Calculated properties

- Ga16ZnPb7Te16Se16 [P1, #1]: GGA-PBEsol crystal density 6.18 g cm⁻³, energy above the convex hull of competing phases 38 meV atom⁻¹
- Zn3BeTe4 [I-42m]: r²SCAN crystal density 5.50 g cm⁻³, energy above the convex hull of competing phases 7 meV atom⁻¹, cohesion energy 2.69 eV atom⁻¹
- AlGaBaSe4 [P4/nbm, #125]: r2SCAN+rVV10 crystal density 4.56 g cm⁻³, energy above the convex hull of competing phases 6 meV atom⁻¹, cohesion energy 4.22 eV atom⁻¹
- Pd3BeP16F48 [F-43m, #216]: r²SCAN crystal density 2.55 g cm⁻³, energy above the convex hull of competing phases 115 meV atom⁻¹, cohesion energy 4.03 eV atom⁻¹, density of states at the Fermi level 0.22 per eV per atom
- IrK3O4 [I4/mmm, #139]: r²SCAN crystal density 4.42 g cm⁻³, energy above the convex hull of competing phases -40 meV atom⁻¹, cohesion energy 4.02 eV atom⁻¹
- Pb3In3Tb2 [P4mm, #99]: r2SCAN+rVV10 crystal density 10.22 g cm⁻³, energy above the convex hull of competing phases 9 meV atom⁻¹, density of states at the Fermi level 0.47 per eV per atom
- Au16Pd40Ta8B [Pmmm, #47], spin polarisation off: r²SCAN crystal density 14.46 g cm⁻³, cohesion energy 4.75 eV atom⁻¹, density of states at the Fermi level 0.421 per eV per atom
- ScZr3 [Pm-3m]: r²SCAN crystal density 5.65 g cm⁻³, energy above the convex hull of competing phases 80 meV atom⁻¹, cohesion energy 5.21 eV atom⁻¹, density of states at the Fermi level 1.51 per eV per atom
- Cu5LaSi3 [Cmcm, #63]: r²SCAN crystal density 6.58 g cm⁻³, energy above the convex hull of competing phases 50 meV atom⁻¹, cohesion energy 4.51 eV atom⁻¹, density of states at the Fermi level 0.37 per eV per atom
- hexagonal Na3Sb [P63/mmc]: r2SCAN+rVV10 crystal density 2.75 g cm⁻³, cohesion energy 2.11 eV atom⁻¹ [measured: density = 2.68 g/cm³ (hexagonal, calculated from X-ray cell)]
- Ge2VO6 [P42/mnm, #136]: r2SCAN+U crystal density 5.69 g cm⁻³
- AuZr2 [I4/mmm, #139]: r²SCAN crystal density 9.93 g cm⁻³, energy above the convex hull of competing phases -2 meV atom⁻¹, cohesion energy 5.39 eV atom⁻¹, density of states at the Fermi level 0.42 per eV per atom
- In15Pb8SbO40 [Cm, #8]: r²SCAN crystal density 7.12 g cm⁻³, energy above the convex hull of competing phases 66 meV atom⁻¹, cohesion energy 4.17 eV atom⁻¹, density of states at the Fermi level 0.07 per eV per atom
- TaSr2O4 [I4/mmm, #139]: r2SCAN+rVV10 crystal density 6.91 g cm⁻³, energy above the convex hull of competing phases 82 meV atom⁻¹, cohesion energy 6.50 eV atom⁻¹, density of states at the Fermi level 0.27 per eV per atom
- ZnCdMg2Se4 [I-42m, #121]: r2SCAN+rVV10 crystal density 4.39 g cm⁻³, energy above the convex hull of competing phases 20 meV atom⁻¹, cohesion energy 3.29 eV atom⁻¹
- Hg2AgBSe4 [Pmn21, #31]: r2SCAN+rVV10 crystal density 7.35 g cm⁻³, energy above the convex hull of competing phases 31 meV atom⁻¹, cohesion energy 2.90 eV atom⁻¹